formula; symmetry; method; result
BaMn3(PO4)3; Imma; r2SCAN+U; "oxygen 2p occupation number per atom 5.1; VBM-referenced center of mass of the occupied O 2p partial DOS -4.11 eV"
SnY4Sb2; I-42d, tetragonal; r2SCAN+rVV10; "yttrium 4d occupation number per atom 2.1; occupied Y 4d band center relative to the Fermi level -2.32 eV; tin 5s occupation number per atom 1.3; occupied Sn 5s band center relative to the Fermi level -7.65 eV; tin 5p occupation number per atom 3.2; occupied Sn 5p band center relative to the Fermi level -2.10 eV"
C12H14Cu3N16O6; P-1; r2SCAN+rVV10; "nitrogen 2p occupation number per atom 3.3; VBM-referenced center of mass of the occupied N 2p partial DOS -5.29 eV; hydrogen 1s occupation number per atom 0.6; VBM-referenced center of mass of the occupied H 1s partial DOS -6.13 eV"
Hf2SbSe2; R-3m, rhombohedral; r2SCAN+rVV10; "hafnium 5d occupation number per atom 2.9; antimony 5s occupation number per atom 1.5; occupied Sb 5s band center relative to the Fermi level -10.87 eV; antimony 5p occupation number per atom 3.8; occupied Sb 5p band center relative to the Fermi level -4.03 eV; selenium 4p occupation number per atom 4.5"
Al4W3Ge2; C2, monoclinic; DFT-r2SCAN; "tungsten 5d occupation number per atom 5.3; occupied W 5d band center relative to the Fermi level -2.47 eV; aluminum 3p occupation number per atom 2.1; occupied Al 3p band center relative to the Fermi level -4.09 eV; germanium 4s occupation number per atom 1.2; occupied Ge 4s band center relative to the Fermi level -9.12 eV"
rock-salt SnAs; Fm-3m; DFT-r2SCAN; "tin 5s occupation number per atom 1.6; occupied Sn 5s band center relative to the Fermi level -6.87 eV; tin 5p occupation number per atom 2.1; arsenic 4s occupation number per atom 1.7; occupied As 4s band center relative to the Fermi level -10.85 eV; arsenic 4p occupation number per atom 3.6"
Ga3ZnV12; Pmmm, orthorhombic; DFT-r2SCAN; "vanadium 3d occupation number per atom 4.0; occupied V 3d band center relative to the Fermi level -1.51 eV; zinc 3d occupation number per atom 9.9; occupied Zn 3d band center relative to the Fermi level -7.32 eV; gallium 4s occupation number per atom 1.2; occupied Ga 4s band center relative to the Fermi level -7.34 eV"
yttrium dialuminide (YAl2); P6_3/mmc, hexagonal; DFT-r2SCAN; "yttrium 4d occupation number per atom 2.2; occupied Y 4d band center relative to the Fermi level -1.80 eV; aluminum 3p occupation number per atom 2.2; occupied Al 3p band center relative to the Fermi level -3.05 eV"
C9H10ClNO2; P-1, triclinic; r2SCAN+rVV10; "nitrogen 2p occupation number per atom 3.4; VBM-referenced center of mass of the occupied N 2p partial DOS -7.16 eV; chlorine 3p occupation number per atom 5.7; VBM-referenced center of mass of the occupied Cl 3p partial DOS -1.17 eV"
C7H13NO8; P2_1, monoclinic; r2SCAN+rVV10; "nitrogen 2p occupation number per atom 3.9; VBM-referenced center of mass of the occupied N 2p partial DOS -7.08 eV"
PtCeSr2O6; C2/m, monoclinic; DFT-r2SCAN; "cerium 5d occupation number per atom 1.6; VBM-referenced center of mass of the occupied Ce 5d partial DOS -3.55 eV; cerium 4f occupation number per atom 1.0; VBM-referenced center of mass of the occupied Ce 4f partial DOS -1.96 eV; platinum 5d occupation number per atom 7.5; VBM-referenced center of mass of the occupied Pt 5d partial DOS -3.62 eV"
OsKH2Br8; P-1, triclinic; r2SCAN+rVV10; "bromine 4p occupation number per atom 5.3; VBM-referenced center of mass of the occupied Br 4p partial DOS -1.93 eV"
CsHgF6; C2/m; DFT-r2SCAN; "cesium 5p occupation number per atom 6.0; VBM-referenced center of mass of the occupied Cs 5p partial DOS -4.45 eV; mercury 5d occupation number per atom 8.9; VBM-referenced center of mass of the occupied Hg 5d partial DOS -7.13 eV; fluorine 2p occupation number per atom 5.5; VBM-referenced center of mass of the occupied F 2p partial DOS -2.15 eV"
Na3YSc2Te6; C2/m; r2SCAN+rVV10; "yttrium 4d occupation number per atom 1.9; scandium 3d occupation number per atom 1.6; tellurium 5s occupation number per atom 1.8; VBM-referenced center of mass of the occupied Te 5s partial DOS -10.54 eV; tellurium 5p occupation number per atom 4.9; VBM-referenced center of mass of the occupied Te 5p partial DOS -2.11 eV"
BaLa2CuO5; I4cm; r2SCAN+U; "copper 3d occupation number per atom 9.2; VBM-referenced center of mass of the occupied Cu 3d partial DOS -3.69 eV; oxygen 2p occupation number per atom 5.0; VBM-referenced center of mass of the occupied O 2p partial DOS -2.00 eV"
Zn6TiHf2; P6/mmm, hexagonal; DFT-r2SCAN; "hafnium 5d occupation number per atom 3.7; occupied Hf 5d band center relative to the Fermi level -2.04 eV; titanium 3d occupation number per atom 3.2; occupied Ti 3d band center relative to the Fermi level -1.32 eV; zinc 3d occupation number per atom 9.9; occupied Zn 3d band center relative to the Fermi level -7.35 eV"
C13H32Br2N2O2; P1, triclinic; r2SCAN+rVV10; "nitrogen 2p occupation number per atom 2.6; VBM-referenced center of mass of the occupied N 2p partial DOS -6.08 eV; bromine 4p occupation number per atom 5.7; VBM-referenced center of mass of the occupied Br 4p partial DOS -0.20 eV"
PaCe2S6; Immm, orthorhombic; DFT-r2SCAN; "sulfur 3p occupation number per atom 4.4; occupied S 3p band center relative to the Fermi level -2.84 eV"
Ir3TiMg2; Cmmm, orthorhombic; DFT-r2SCAN; "titanium 3d occupation number per atom 2.8; occupied Ti 3d band center relative to the Fermi level -2.79 eV; iridium 5d occupation number per atom 8.3; occupied Ir 5d band center relative to the Fermi level -2.63 eV"
AgAsSe2; R-3m, rhombohedral; DFT-r2SCAN; "silver 4d occupation number per atom 9.8; VBM-referenced center of mass of the occupied Ag 4d partial DOS -4.07 eV; arsenic 4s occupation number per atom 1.9; VBM-referenced center of mass of the occupied As 4s partial DOS -10.62 eV; arsenic 4p occupation number per atom 2.7; selenium 4p occupation number per atom 4.5"
orthorhombic caesium tetraiodocadmate; -; r2SCAN+rVV10; "cesium 5p occupation number per atom 6.0; VBM-referenced center of mass of the occupied Cs 5p partial DOS -7.43 eV; cadmium 4d occupation number per atom 10; VBM-referenced center of mass of the occupied Cd 4d partial DOS -7.69 eV; iodine 5p occupation number per atom 5.6; VBM-referenced center of mass of the occupied I 5p partial DOS -1.11 eV"
MoCu3O3F3; R3, rhombohedral; DFT-r2SCAN; "copper 3d occupation number per atom 9.7; VBM-referenced center of mass of the occupied Cu 3d partial DOS -0.98 eV; molybdenum 4d occupation number per atom 3.5; VBM-referenced center of mass of the occupied Mo 4d partial DOS -5.79 eV; oxygen 2p occupation number per atom 4.9; VBM-referenced center of mass of the occupied O 2p partial DOS -5.61 eV"
HgK2Po; Fm-3m, cubic; r2SCAN+rVV10; "potassium 3p occupation number per atom 6.0; VBM-referenced center of mass of the occupied K 3p partial DOS -13.99 eV; mercury 5d occupation number per atom 10; VBM-referenced center of mass of the occupied Hg 5d partial DOS -6.36 eV; polonium 6p occupation number per atom 5.3; VBM-referenced center of mass of the occupied Po 6p partial DOS -0.71 eV"
CuSO3; C2/m, monoclinic; r2SCAN+rVV10; "copper 3d occupation number per atom 9.3; VBM-referenced center of mass of the occupied Cu 3d partial DOS -2.43 eV; sulfur 3p occupation number per atom 2.1; VBM-referenced center of mass of the occupied S 3p partial DOS -5.81 eV; oxygen 2p occupation number per atom 4.9; VBM-referenced center of mass of the occupied O 2p partial DOS -4.46 eV"
Cu5Ca2Si3; Ibam, orthorhombic; DFT-r2SCAN; "copper 3d occupation number per atom 9.7; occupied Cu 3d band center relative to the Fermi level -3.45 eV; silicon 3p occupation number per atom 3.6; occupied Si 3p band center relative to the Fermi level -3.04 eV"
ZnScLa2; Imm2, orthorhombic; DFT-r2SCAN; "zinc 3d occupation number per atom 9.9; occupied Zn 3d band center relative to the Fermi level -7.12 eV"
UTl3Ge2Se6; C2/m, monoclinic; r2SCAN+rVV10; "germanium 4s occupation number per atom 1.9; VBM-referenced center of mass of the occupied Ge 4s partial DOS -6.25 eV; germanium 4p occupation number per atom 1.8; selenium 4p occupation number per atom 4.3; VBM-referenced center of mass of the occupied Se 4p partial DOS -2.19 eV"
Fe4Nb5P4; I4/m, tetragonal; DFT-r2SCAN; "niobium 4d occupation number per atom 4.4; occupied Nb 4d band center relative to the Fermi level -3.06 eV; iron 3d occupation number per atom 6.8; occupied Fe 3d band center relative to the Fermi level -2.81 eV; phosphorus 3p occupation number per atom 3.6; occupied P 3p band center relative to the Fermi level -5.48 eV"
Sr4Ge2Bi5; P2/m, monoclinic; r2SCAN+rVV10; "germanium 4s occupation number per atom 1.6; occupied Ge 4s band center relative to the Fermi level -8.30 eV; germanium 4p occupation number per atom 3.3; occupied Ge 4p band center relative to the Fermi level -2.42 eV; bismuth 6s occupation number per atom 1.9; occupied Bi 6s band center relative to the Fermi level -10.78 eV"
ZnMgLaCa; P4mm, tetragonal; DFT-r2SCAN; "lanthanum 5d occupation number per atom 2.8; occupied La 5d band center relative to the Fermi level -1.27 eV; lanthanum 4f occupation number per atom 0.1; occupied La 4f band center relative to the Fermi level -0.71 eV; zinc 3d occupation number per atom 10; occupied Zn 3d band center relative to the Fermi level -7.12 eV"
OsNdSi3; I4mm, tetragonal; DFT-r2SCAN; "neodymium 5d occupation number per atom 2.3; occupied Nd 5d band center relative to the Fermi level -3.01 eV; osmium 5d occupation number per atom 7.3; occupied Os 5d band center relative to the Fermi level -2.99 eV; silicon 3p occupation number per atom 2.6; occupied Si 3p band center relative to the Fermi level -3.81 eV"
Er3InN; Pm-3m; DFT-r2SCAN; "erbium 5d occupation number per atom 1.9; occupied Er 5d band center relative to the Fermi level -2.57 eV; indium 5s occupation number per atom 1.1; occupied In 5s band center relative to the Fermi level -6.24 eV; indium 5p occupation number per atom 2.6; occupied In 5p band center relative to the Fermi level -2.06 eV"